Calculated properties

MgSc2Te4 (R-3m) was studied in rVV10, where its C13 equals 16.94 GPa, its C33 equals 52.93 GPa, its C44 equals 14.39 GPa and its Poisson's ratio (Voigt–Reuss–Hill average) equals 0.254. CsYTe2 (P-3m1) was studied in DFT (PBEsol), where its C13 equals 17.65 GPa, its C33 equals 62.70 GPa, its C44 equals 16.98 GPa, its Poisson's ratio (Voigt–Reuss–Hill average) equals 0.266, its speed of sound (longitudinal, polycrystalline) equals 3.128 km/s and its transverse elastic wave velocity in the polycrystal equals 1.767 km/s. Within HSE06+D3(BJ), ZrSn2Se6 (P-3m1) is found to have a C13 of 16.02 GPa, a C33 of 46.55 GPa, a C44 of 14.42 GPa and a Poisson's ratio (Voigt–Reuss–Hill average) of 0.238. Within hybrid DFT (HSE06), KLiMgTe2 (P3m1) is found to have a C13 of 11.41 GPa, a C33 of 37.43 GPa, a C44 of 13.21 GPa, a Poisson's ratio (Voigt–Reuss–Hill average) of 0.251, a speed of sound (longitudinal, polycrystalline) of 3.478 km/s and a transverse elastic wave velocity in the polycrystal of 2.006 km/s. Within DFT (PBEsol), BaZnGe (P-6m2) is found to have a C13 of 20.54 GPa, a C33 of 77.46 GPa, a C44 of 27.36 GPa, a direction-averaged Drude plasma frequency of 1.524 eV, a bare in-plane plasma frequency ωp,ab of 1.729 eV and an intraband plasma frequency ωp (E ∥ c) of 0.992 eV. Within hybrid DFT (HSE06), CaMgAu2 (P4/mmm) is found to have a C13 of 47.51 GPa, a C33 of 109.7 GPa, a C44 of 30.05 GPa, a Poisson's ratio (Voigt–Reuss–Hill average) of 0.323, a speed of sound (longitudinal, polycrystalline) of 3.264 km/s and a transverse elastic wave velocity in the polycrystal of 1.670 km/s. Within DFT (PBEsol), SrMgO2 (P4/mmm) is found to have a C13 of 58.61 GPa, a C33 of 223.7 GPa, a C44 of 73.00 GPa, a Poisson's ratio (Voigt–Reuss–Hill average) of 0.230, a speed of sound (longitudinal, polycrystalline) of 6.964 km/s and a transverse elastic wave velocity in the polycrystal of 4.123 km/s. Within SG4, LiSr2AuO4 (P4/mmm) is found to have a C13 of 31.51 GPa, a C33 of 161.2 GPa, a C44 of 38.00 GPa, a Poisson's ratio (Voigt–Reuss–Hill average) of 0.276, a speed of sound (longitudinal, polycrystalline) of 4.911 km/s and a transverse elastic wave velocity in the polycrystal of 2.730 km/s. CuGePTe (R3m) was studied in DFT (PBEsol), where its C13 equals 47.71 GPa, its C33 equals 120.3 GPa, its C44 equals 28.40 GPa and its Poisson's ratio (Voigt–Reuss–Hill average) equals 0.399. Pd2SSe (P-4m2) was studied in DFT (PBEsol), where its C13 equals 105.3 GPa, its C33 equals 225.0 GPa, its C44 equals 9.71 GPa, its Poisson's ratio (Voigt–Reuss–Hill average) equals 0.427, its speed of sound (longitudinal, polycrystalline) equals 4.285 km/s and its transverse elastic wave velocity in the polycrystal equals 1.527 km/s. Cd3Zn2Se2Te3 (R3m) was studied in DFT (PBEsol), where its C13 equals 32.10 GPa, its C33 equals 84.17 GPa, its C44 equals 15.44 GPa, its Poisson's ratio (Voigt–Reuss–Hill average) equals 0.335, its speed of sound (longitudinal, polycrystalline) equals 3.555 km/s and its transverse elastic wave velocity in the polycrystal equals 1.772 km/s. Within DFT (PBEsol), Ba3STe2 (I4/mmm) is found to have a C13 of 10.83 GPa, a C33 of 86.38 GPa, a C44 of 12.60 GPa, a Poisson's ratio (Voigt–Reuss–Hill average) of 0.263, a speed of sound (longitudinal, polycrystalline) of 3.499 km/s and a transverse elastic wave velocity in the polycrystal of 1.986 km/s. Within vdW-DF2, ThOHI (R-3m) is found to have a C13 of 9.93 GPa, a C33 of 39.93 GPa, a C44 of 6.19 GPa and a Poisson's ratio (Voigt–Reuss–Hill average) of 0.270. Within DFT (PBEsol), GeHfO3 (R3m) is found to have a C13 of 86.17 GPa, a C33 of 129.7 GPa, a C44 of 44.64 GPa, a Poisson's ratio (Voigt–Reuss–Hill average) of 0.332, a speed of sound (longitudinal, polycrystalline) of 5.197 km/s and a transverse elastic wave velocity in the polycrystal of 2.606 km/s. Within DFT (PBEsol), CaMgSe2 (R-3m) is found to have a C13 of 36.23 GPa, a C33 of 103.0 GPa, a C44 of 39.17 GPa, a Poisson's ratio (Voigt–Reuss–Hill average) of 0.244, a speed of sound (longitudinal, polycrystalline) of 5.111 km/s and a transverse elastic wave velocity in the polycrystal of 2.976 km/s. Within DFT (PBEsol), RbIn2ClBr2 (I4/mmm) is found to have a C13 of 7.25 GPa, a C33 of 41.56 GPa, a C44 of 2.24 GPa and a Poisson's ratio (Voigt–Reuss–Hill average) of 0.352. Pb3MgSnTe5 (R3m) was studied in DFT (r2SCAN), where its C13 equals 32.49 GPa, its C33 equals 68.01 GPa, its C44 equals 33.87 GPa, its Poisson's ratio (Voigt–Reuss–Hill average) equals 0.266, its speed of sound (longitudinal, polycrystalline) equals 3.272 km/s and its transverse elastic wave velocity in the polycrystal equals 1.847 km/s. AuSnSb (P3m1) was studied in vdW-DF-cx, where its C13 equals 67.73 GPa, its C33 equals 85.35 GPa, its C44 equals 40.79 GPa, its Poisson's ratio (Voigt–Reuss–Hill average) equals 0.393, its speed of sound (longitudinal, polycrystalline) equals 3.060 km/s and its transverse elastic wave velocity in the polycrystal equals 1.286 km/s. Within HISS+SOC, LiSrSb (P4/nmm) is found to have a C13 of 23.83 GPa, a C33 of 47.64 GPa, a C44 of 28.71 GPa, a Poisson's ratio (Voigt–Reuss–Hill average) of 0.206, a speed of sound (longitudinal, polycrystalline) of 4.049 km/s and a transverse elastic wave velocity in the polycrystal of 2.464 km/s. MgZnSi2P4 (I-4) was studied in DFT (PBEsol), where its C13 equals 67.13 GPa, its C33 equals 113.2 GPa, its C44 equals 56.17 GPa, its Poisson's ratio (Voigt–Reuss–Hill average) equals 0.287, its speed of sound (longitudinal, polycrystalline) equals 7.007 km/s and its transverse elastic wave velocity in the polycrystal equals 3.832 km/s. Rb2K2CdSb2 (R-3m) was studied in DFT (PBEsol), where its C13 equals 5.25 GPa, its C33 equals 30.51 GPa, its C44 equals 3.41 GPa, its Poisson's ratio (Voigt–Reuss–Hill average) equals 0.293, its speed of sound (longitudinal, polycrystalline) equals 2.542 km/s and its transverse elastic wave velocity in the polycrystal equals 1.376 km/s. Ti2SiN (R3m) was studied in DFT (PBEsol), where its C13 equals 124.8 GPa, its C33 equals 386.1 GPa, its C44 equals 148.7 GPa, its direction-averaged Drude plasma frequency equals 4.791 eV, its bare in-plane plasma frequency ωp,ab equals 5.673 eV and its intraband plasma frequency ωp (E ∥ c) equals 2.121 eV. Rb2KAu3Bi2 (R-3m) was studied in hybrid DFT (HSE06), where its C13 equals 11.24 GPa, its C33 equals 37.40 GPa, its C44 equals 6.71 GPa, its Poisson's ratio (Voigt–Reuss–Hill average) equals 0.348, its speed of sound (longitudinal, polycrystalline) equals 1.790 km/s and its transverse elastic wave velocity in the polycrystal equals 0.864 km/s. Ti2TaSb (P4/mmm) was studied in DFT (PBEsol), where its C13 equals 88.54 GPa, its C33 equals 289.6 GPa, its C44 equals 86.88 GPa, its direction-averaged Drude plasma frequency equals 3.864 eV, its bare in-plane plasma frequency ωp,ab equals 3.664 eV and its intraband plasma frequency ωp (E ∥ c) equals 4.236 eV.